DFT results

| Crystal | Symmetry | System | Theory | Result |
|---|---|---|---|---|
| magnesium silicon nitride | Pna21, #33 | - | HSE06 hybrid DFT | theoretical minimum vertical gap between the valence and conduction bands 5.61 eV |
| Sr3NdGe4O12 | P4/mmm, #123 | - | r2SCAN+rVV10 | bulk modulus B 184 GPa |
| Ni2CuAs3 | P63/mcm, #193 | - | DFT (PBEsol) | volume per atom 14.4 Å³/atom |
| Hf4N3 | I-43m, #217 | - | r2SCAN meta-GGA | bulk modulus B 230 GPa |
| Sr3LaTi4N8 | Cmm2, #35 | - | r2SCAN meta-GGA | volume per atom 14.3 Å³/atom |
| Ga3AsS3 | Pmn21, #31 | - | a fit to the RPA's screening (on r2SCAN's bands) | inverse screening length μ 1.23 Å⁻¹ |
| CaBeTi2O6 | Pmc21, #26 | - | r2SCAN meta-GGA | formation energy -3.20 eV per atom |
| La5Zn2O2 | Ima2, #46 | (100) face | r2SCAN+rVV10 | surface energy γ 0.92 J m-2 |
| scandium monogermanide | Cmcm, #63 | - | r2SCAN meta-GGA | bulk modulus B 97 GPa |
| WMn2B4 | Immm, #71 | - | r2SCAN meta-GGA | formation energy -0.39 eV per atom |
| Y2Cu3Ga5 | P4mm | - | r2SCAN meta-GGA | r2SCAN resistivity of a square wire of width 8 nm at 300 K 28.0 micro-ohm cm |
| K7NaSn2Ge6 | Pa-3, #205 | - | r2SCAN meta-GGA | modulus of elasticity in shear 7 GPa; modulus of elasticity 19 GPa |